Na2CrSiO4(CO3) [P21/m]
functional: HSE
theoretical smallest direct gap: 2.52 eV

ZrInSn [Cmcm]
functional: r²SCAN
formation enthalpy: -0.4 eV per atom

InGaVF6 [P312]
functional: r2SCAN+U shifted to the HSE06 gap
index of refraction at 589 nm for light polarized perpendicular to the c-axis: 1.63
refractive index along the c axis at 589 nm: 1.62

Sr4Ag [Fdd2]
functional: r²SCAN
compression modulus: 15 GPa

NaSr3PtO6 [R-3c]
functional: r²SCAN
average QTAIM charge of Na: 0.86 e
average QTAIM charge of Sr: 1.60 e
average QTAIM charge of Pt: 1.66 e
average QTAIM charge of O: -1.22 e

MoSe6ICl6 [P-1]
functional: r2SCAN+U+rVV10
mean energy of the filled chlorine 3p states measured from the valence band edge: -2.64 eV

BaIrInSn [R3m]
functional: r²SCAN
average QTAIM charge of Ba: 1.23 e
average QTAIM charge of Ir: -1.38 e
average QTAIM charge of In: 0.08 e
average QTAIM charge of Sn: 0.07 e

Li8Sb2Se [Immm]
functional: r2SCAN + SOC
SOC-induced valence-band spin splitting: 0.00 meV
k-linear spin-splitting coefficient of the valence band: 0.00 eV Å
spin-orbit-induced spin splitting in the conduction band: 0.00 meV
conduction-band spin-splitting constant α: 0.00 eV Å

C20H14N2O2 [P21/c]
functional: HSE
theoretical band gap: 2.2 eV

YCuMnTe3 [Cmcm]
functional: r2SCAN+rVV10
Pugh ratio (K/G): 1.85
longitudinal speed of sound: 2.71 km s⁻¹
transverse sound velocity: 1.52 km s⁻¹
vm: 1.69 km s⁻¹
Debye temperature TD: 165 K
κph,min: 0.35 W m⁻¹ K⁻¹

NaTlFe2Br8 [C2/m]
functional: r2SCAN+U+rVV10
modulus of rigidity (G): 4.8 GPa
modulus of elasticity in tension: 12.7 GPa
Poisson's ratio ν: 0.33
crystal density: 4.06 g/cm³
bulk modulus −V(∂P/∂V): 11.9 GPa
universal anisotropy factor AU: 1.5

BaYCo4P4 [P4/mmm]
functional: r²SCAN
centroid of the occupied P 3p PDOS (EF = 0): -4.62 eV

Rb4TlAc3O8 [R-3m]
functional: r²SCAN
Rb 4p orbital occupancy per atom: 5.9
mean energy of the filled rubidium 4p states measured from the valence band edge: -10.24 eV
Tl 6s orbital occupancy per atom: 0.9
mean energy of the filled thallium 6s states measured from the valence band edge: -4.83 eV
Tl 6p orbital occupancy per atom: 0.7
mean energy of the filled thallium 6p states measured from the valence band edge: -2.03 eV

BaAlSn3 [Cmcm]
functional: r²SCAN
nearest-neighbour Al–Sn distance: 2.75 Å
nearest-neighbour Ba–Sn distance: 3.73 Å

Ra2Cr2Ti4O13 [C2/m]
functional: r2SCAN+U
electric field gradient (EFG) Vzz at radium nuclei: 29.9 ×10²¹ V/m²
EFG asymmetry parameter η at the Ra site: 0.33
electric field gradient (EFG) Vzz at chromium nuclei: 1.21 ×10²¹ V/m²
EFG asymmetry parameter η at the Cr site: 0.57
Cr quadrupolar coupling constant CQ (absolute value): 4.41 MHz
maximum chromium nuclear quadrupole resonance (NQR) frequency: 2.32 MHz

SrCa2GaN [P4/mmm]
functional: r2SCAN+rVV10
nearest-neighbour Ca–N distance: 2.41 Å
nearest-neighbour Sr–N distance: 2.63 Å
nearest-neighbour Sr–Ga distance: 3.41 Å

Fe2PdPt9 [P4/mmm]
functional: r²SCAN
cell volume per atom: 15 Å^3/atom

LaPdIn2 [Cmcm]
functional: r²SCAN
elastic modulus c44: 34.2 GPa
elastic modulus c55: 57.8 GPa
elastic modulus c66: 10.4 GPa

KPaSe4 [Cmme]
functional: r2SCAN+rVV10
K 3p orbital occupancy per atom: 6.0
mean energy of the filled potassium 3p states measured from the valence band edge: -14.36 eV
Pa 6d orbital occupancy per atom: 2.8
Pa 5f orbital occupancy per atom: 1.6
mean energy of the filled protactinium 5f states measured from the valence band edge: -1.77 eV
Se 4p orbital occupancy per atom: 4.3

CsMg2Zn2P3 [P-4m2]
functional: r²SCAN
effective mass of holes in the a–b plane: 1.7 m₀
mh* (∥ c): 0.93 m₀

K2Li2ThTe4 [C2/m]
functional: r2SCAN+rVV10
average volume of potassium atoms by Bader partitioning: 23.4 Å³
average volume of lithium atoms by Bader partitioning: 3.9 Å³
average volume of thorium atoms by Bader partitioning: 23.9 Å³
average volume of tellurium atoms by Bader partitioning: 53.8 Å³

Ca3Ir(CN)3 [P63/m]
functional: r²SCAN
electron effective mass m*: 0.72 m₀

Rb4CuF7 [C2/m]
functional: HSE
theoretical band gap: 2.3 eV

ZrTi2Zn9 [R-3m]
functional: r²SCAN
average QTAIM charge of Zr: 1.41 e
average QTAIM charge of Ti: 1.16 e
average QTAIM charge of Zn: -0.41 e